α-cristobalite SiO2(101) surface with 4.9 single silanol groups per nm², C atom (in C6H19HfN4; bonded to 3 H and C; one of 2 alike) of the adsorbed product of the step O-Hf(NEtMe)3* + N2H4 → O-Hf(NEtMe)2(NHNH2)* + HNEtMe (earlier: Hf(NEtMe)4 binds at O-H and loses NEtMe as HNEtMe), areal coverage of 0.61 per square nanometer; PBEsol ΔSCF on r2SCAN+rVV10 geometries (remark: not checked against measurements; the product may have lower forms); shift in C 1s binding energy from that of C bonded to 3 H and another C in tetrakis(ethylmethylamino)hafnium vapour: -0.17 eV
adsorbate-free Ru(0001), C atom (bonded to 2 H, C and Al, and to Ru of the surface; one of 2 alike) of intact adsorbed AlEt3, areal coverage of 0.99 per square nanometer; r2SCAN ΔSCF on r2SCAN+rVV10 geometries (remark: not checked against measurements; partly dissociated, with a bond stretched by over 18%); core-level C 1s binding-energy shift (relative to C bonded to 2 H, C and Al in gaseous AlEt3, after adding the adsorbate-free surface's work function): -0.32 eV; initial-state part of the C 1s shift (relative to C bonded to 2 H, C and Al in gaseous AlEt3, after adding the adsorbate-free surface's work function): 2.52 eV; final-state (screening) part of the C 1s shift (relative to C bonded to 2 H, C and Al in gaseous AlEt3, after adding the adsorbate-free surface's work function): -2.84 eV
Si(100)-(2×1) with two H atoms per dimer, one at each end, C atom (in C8H11O2Si; bonded to H and 2 C; one of 5 alike) of the adsorbed product of the step Si-H* + SiPh(OMe)3 → Si-SiPh(OMe)2* + MeOH, areal coverage of 0.85 per square nanometer; r2SCAN ΔSCF on r2SCAN+rVV10 geometries (remark: not checked against measurements; the product may have lower forms; less sure, as electrons probably drifted into a level that the hole pulls down); core-level C 1s binding-energy shift (relative to C bonded to H and 2 C in gaseous SiPh(OMe)3, 1.39 and 1.40 Å from its heavy neighbours): -0.79 eV; final-state (screening) part of the C 1s shift (relative to C bonded to H and 2 C in gaseous SiPh(OMe)3, 1.39 and 1.40 Å from its heavy neighbours): -1.19 eV
bare Mo(110), C atom (in C10H24MoN3; bonded to N and 3 C; one of 2 alike) of reacted Mo(NtBu)2(NMe2)2 (split into C10H24MoN3 (on Mo) and C2H6N (on Mo)), coverage 0.65 per nm²; PBEsol ΔSCF on r2SCAN+rVV10 geometries (remark: not checked against measurements; other products may be lower); core-level C 1s binding-energy shift (relative to C bonded to N and 3 C in gaseous Mo(NtBu)2(NMe2)2, after adding the adsorbate-free surface's work function): -0.15 eV
hydroxylated monoclinic HfO2(-111), with 2.3 terminal OH and 2.3 bridging OH per nm², C atom (bonded to 3 H and Si; one of 3 alike) of intact adsorbed SiMe3Cl, coverage 0.76 per nm²; PBEsol ΔSCF on r2SCAN+rVV10 geometries (remark: not checked against measurements; at best metastable, as a reacted form is lower); C 1s BE shift referenced to C attached to 3 H and one Si in chlorotrimethylsilane vapor: -0.68 eV
hydroxylated α-Al2O3 (0001) facet with bridge-bonded OH at a surface concentration of 15.3/nm², C atom (in C6H16HfN2; bonded to 3 H and C; one of 2 alike) of the adsorbed product of the step O-H* + O-Hf(NEtMe)3* → (O)2Hf(NEtMe)2* + HNEtMe (earlier: Hf(NEtMe)4 binds at O-H and loses NEtMe as HNEtMe), areal coverage of 0.73 per square nanometer; PBEsol ΔSCF on r2SCAN+rVV10 geometries (remark: not checked against measurements; the product may have lower forms); shift in C 1s binding energy from that of C bonded to 3 H and another C in tetrakis(ethylmethylamino)hafnium vapour: -1.22 eV